Simulation summary

Compound & Symmetry & Method & Theoretical bandgap energy [eV] \\
\hline
hexagonal Re$_2$N & P6$_3$/mmc, no. 194 & HSEsol & 0.00 \\
orthorhombic InAg$_2$Ba$_2$ & Immm, no. 71 & OFR2 & 0.00 \\